Ba<sub>3</sub>Se<sub>2</sub>Te [P-3m1, no. 164] by GGA-PBEsol -> conduction-band effective mass 0.38 mₑ
RbHgAlF<sub>6</sub> [P312, no. 149] by GGA-PBEsol -> conduction-band effective mass 0.81 mₑ
MgHgZnCdTe4 [Cm] by GLLB-SC -> conduction-band effective mass 0.09 mₑ
NaLuBi<sub>2</sub>O<sub>6</sub> [R3, no. 146] by HSE06 -> conduction-band effective mass 0.45 mₑ